Calculated properties

tungsten rhenium boride WRe$_{5}$B$_{2}$ [Amm2, orthorhombic] by r²SCAN -> calculated density 18.96 g/cm3, E$_{coh}$ per atom 7.49 eV per atom, DOS at E$_{F}$ 0.53 per eV per atom